First-principles data

We ran r2SCAN+rVV10 on MgTiN<sub>2</sub> (space group I-42d) and found that its computed smallest direct band-gap energy E<sub>g</sub>,dir is 3.09 eV.